First-principles data

We ran SCAN on LiCdAlTe3 (Cm) and found that its average electron effective mass is 0.20 m_0.
When SrAg2S2 (P-3m1) is calculated with DFT-r2SCAN, the average electron effective mass is 0.19 m_0.